Simulation summary

Compound, Case, Method, Remark, a-axis lattice parameter [Å], Cell length b [Å], c lattice parameter [Å]
polar orthorhombic (Pca21) ZrO2 with Mn on 3.12% of the cation sites and compensating vacancies on 1.56% of the O sites, "stress-free, one quasi-random Zr31MnO63 cell", r2SCAN meta-GGA, not checked against measurements, 5.281, 5.070, 5.109